{"compound": "a shorted capacitor of polar (Pca21) Hf0.5Zr0.5O2 (001) between Mo(110) electrodes", "system": "8 cation planes thick, ordered alloy, bcc Mo strained to fit the film, abrupt single-domain model, polarization counted from cubic fluorite, with 1 O removed for each outermost cation at its top interface, at the bottom electrode", "method": "PBEsol on r²SCAN+rVV10 geometries", "remark": "the same calculation in r2SCAN+rVV10 missed its lab check; includes any change in the interface's bonding", "ΔΦB for electrons (P away from electrode − P toward electrode) [eV]": -0.08}